Crystal  Symmetry  Method  Result
YNb6Sn6 intermetallic  P6/mmm, hexagonal  r²SCAN  shortest Nb–Nb distance 2.89 angstrom; shortest Nb–Sn distance 2.92 angstrom; shortest Y–Sn distance 3.13 angstrom
Mg2Pd2InGa intermetallic  Pmc21, orthorhombic  r²SCAN  shortest Pd–Ga distance 2.57 angstrom; shortest Mg–Pd distance 2.63 angstrom; shortest Pd–In distance 2.78 angstrom